Computed values

- orthorhombic Ac2AgAu3 [Pmm2]: r2SCAN hyperbolic spectral bandwidth Δ(ħω) 0.00 eV, avg. Im ε_inter for λ from 800 to 2500 nm 37
- tetragonal SrCaSi [P4/nmm]: r2SCAN C11 63.4 GPa, C12 27.5 GPa, C13 12.6 GPa, C33 78.4 GPa, C44 17.4 GPa, C66 32.6 GPa
- TlInF4 [C2/c]: r2SCAN energy above the hull (EAH) 0.0 meV atom⁻¹, cohesive energy per atom 3.89 eV/atom, volumetric mass density 6.51 g/cm³, formation energy with SOC -2.521 eV/atom
- tetragonal Hf5Fe4Ir [P4/mmm]: r2SCAN worst-axis resistivity scaling figure of merit ρ0 × λ 23.0 ×10⁻¹⁶ Ω m²
- orthorhombic NbRh2Au [Pmmn]: r2SCAN plasma frequency ωp 3.65 eV, Fermi velocity vF (rms) 3.61 ×10⁵ m/s, ρ·λ 14.7 ×10⁻¹⁶ Ω m², ωp,min 3.01 eV, ωp,max 4.11 eV, product of resistivity and electron mean free path along the most favourable axis 11.4 ×10⁻¹⁶ Ω m²
- triclinic C8H7NdO9 [P-1]: r²SCAN+rVV10 bulk modulus divided by modulus of rigidity 1.83, longitudinal wave speed cL 5.00 km s⁻¹, shear wave velocity 2.81 km s⁻¹, average acoustic velocity 3.13 km s⁻¹, θ_Debye 440 K, lower limit of lattice thermal conductivity 1.3 W/mK
- alpha-BaCaAlF7: r2SCAN bulk modulus divided by modulus of rigidity 2.27, longitudinal wave speed cL 5.13 km s⁻¹, shear wave velocity 2.70 km s⁻¹, average acoustic velocity 3.02 km s⁻¹, θ_Debye 378 K, lower limit of lattice thermal conductivity 1.0 W/mK
- trigonal La9In3O2 [P-3m1]: r2SCAN formation energy -1.19 eV/atom
- Cu11Zn [P2/m]: r2SCAN D(EF) 0.28 per eV per atom
- monoclinic Mg3Rh2In7 [C2/c]: r2SCAN average Bader volume of Mg 8.1 Å3, average Bader volume of Rh 27.6 Å3, average Bader volume of In 26.5 Å3
- tetragonal Ti2NbZnN [P4/mmm]: r2SCAN mean Bader effective charge QB of Ti 1.19 e, mean Bader effective charge QB of Nb 0.72 e, mean Bader effective charge QB of Zn -1.11 e, mean Bader effective charge QB of N -1.99 e
- tetragonal Sc4MgAl3 [P4/mmm]: r2SCAN C11 169 GPa, C12 -8.3 GPa, C13 63.2 GPa, C33 94.9 GPa, C44 90.7 GPa, C66 18.2 GPa
- monoclinic Ba2InGa3 [Cm]: r2SCAN average Bader volume of Ba 28.2 Å3, average Bader volume of In 30.0 Å3, average Bader volume of Ga 26.4 Å3
- orthorhombic Y2CuGe3 [Fmmm]: r2SCAN CIE L* 79, color coordinate a* 0.00, b* value 5, metric chroma C*ab 5
- C18H15NO6 [P-1]: r²SCAN+rVV10 shifted to the HSE06 gap photon energy at which the direct absorption coefficient reaches 1 μm⁻¹ 3.84 eV, calculated absorption onset relative to the band gap 0.19 eV, photon energy at which the direct absorption coefficient reaches 10 μm⁻¹ 4.53 eV, direct contribution to the absorption coefficient at 589 nm 0.00 per μm, limiting efficiency of a 0.5-micrometre-thick solar cell based on the direct absorption spectrum 0.3 %
- Ba2CeTcO6 [Fm-3m]: r2SCAN formation energy -2.94 eV/atom
- orthorhombic K2PdO2 [Immm]: r²SCAN shifted to the HSE06 gap static refractive index n(0) 1.97, high-frequency dielectric constant ε∞ 3.89, refractive index at 589 nm 2.03, double refraction at long wavelengths 0.278, double refraction for 589 nm light 0.322, Abbe number (νd) 23
- trigonal BiCdIrO6 [P-31c]: r2SCAN EFG tensor eigenvalue Vzz for O -9.75 ×10²¹ V/m², EFG asymmetry parameter η at the O site 0.32, O quadrupolar coupling magnitude 6.04 MHz, highest ν_NQR(O) 1.78 MHz
- hexagonal FrNiBr3 [P6_3/mmc]: r²SCAN+U+rVV10 EFG tensor eigenvalue Vzz for Fr 9.32 ×10²¹ V/m², EFG asymmetry parameter η at the Fr site 0.00, EFG tensor eigenvalue Vzz for Ni 0.25 ×10²¹ V/m², EFG asymmetry parameter η at the Ni site 0.02, Ni quadrupolar coupling magnitude 0.970 MHz, highest ν_NQR(Ni) 0.485 MHz
- Ca3Au2Zn3 [Cmcm]: r2SCAN formation energy -0.55 eV/atom
- CaRu2Al10 [Cmcm]: r2SCAN mean atomic volume 16.2 Å³/atom
- tetragonal Sr2Ir3AuSn4 [P-4m2]: r2SCAN calculated energy gap 0.00 eV
- Sr2AgAu4Ga3 [P-4m2]: r2SCAN Sr 4d PDOS at EF (states/eV/Sr atom) 0.42, Ag 4d PDOS at EF (states/eV/Ag atom) 0.046, Au 5d PDOS at EF (states/eV/Au atom) 0.095, Ga 4s PDOS at EF (states/eV/Ga atom) 0.064, Ga 4p PDOS at EF (states/eV/Ga atom) 0.64
- orthorhombic Gd3Co [Pnma]: r2SCAN net spin moment 0.00 μ_B/atom